Computed values

* Cr3Ge (Cmmm): r²SCAN (remark: doubtful: it includes the strain energy of another functional's geometry) energy per atom referenced to the Pm-3m structure 82.04 meV per atom